DFT results

Calculations on CrO8SiY2 (I-4) (pressurized to 2 GPa) with HSE06 yield a computed VBM–CBM gap of 2.00 eV. With HSE06, we obtain for BaGa2Se2Te2 (Cccm) a computed smallest valence-to-conduction band gap at the same k-point of 1.951 eV, a harmonic mean of the directional hole effective masses of 0.629 m_e, a modulus of rigidity (Hill average) of 14.27 GPa, a Hill-averaged Young's modulus of 35.88 GPa, a νH of 0.258 and a longitudinal sound velocity vl (polycrystalline) of 2.970 km/s.